First-principles data

PBE run on HfTiB4 (Immm, No. 71) finished: density of states within about 0.4 eV of the Fermi level = 0.121 states/eV per atom, shear modulus (Hill average) = 246.4 GPa, Young's modulus (Hill average) = 556.6 GPa, highest zone-centre vibration of the computed cell = 851.5 cm⁻¹, Drude plasma energy (mean over directions) = 4.026 eV, resistivity times mean free path, ρλ (mean over directions) = 22.32 10⁻¹⁶ Ω m²